BN (F-43m), interstitial Mg, neutral, 1e20 defects/cm³; r2SCAN + T-matrix and Boltzmann transport (remark: this method missed its lab check); lattice thermal conductivity at 200 K 422 W/(m K); lattice thermal conductivity at 400 K 210 W/(m K); lattice thermal conductivity at 600 K 182 W/(m K)
clean (101)-oriented anatase-type TiO<sub>2</sub> surface, N atom (bonded to 2 C, and to Ti of the surface) of intact adsorbed pyridine, surface concentration Γ = 0.86 nm⁻²; HSE06 ΔSCF on r2SCAN+rVV10 geometries (remark: not checked against measurements); core-level N 1s binding-energy shift (relative to N bonded to 2 C in gaseous pyridine) 0.63 eV
Ti_Al point defect close to the interface of amorphous Al<sub>2</sub>O<sub>3</sub> on amorphous InGa<sub>3</sub>Zn<sub>2</sub>O<sub>8</sub>, 0.0 Å into the amorphous InGa3Zn2O8 from interface 1, at a site bonded to 5 O, Fermi level at the VBM of amorphous InGa3Zn2O8, against hcp Ti and fcc Al; HISS (remark: one site in one model; a hybrid's energy for a metal is a doubtful reference; not checked against measurements); formation energy (charge +1) -3.72 eV; formation energy (charge 0) 0.26 eV
YAG (Al<sub>5</sub>O<sub>12</sub>Y<sub>3</sub>), niobium at the yttrium position; r2SCAN with HSE06 band edges (remark: less sure for a partly filled d or f shell; the carriers may be the host's own; a charge may not be stable; the host's gap may be too narrow); transition level above valence band (0/-1) 5.94 eV; transition level below conduction band (0/-1) 0.32 eV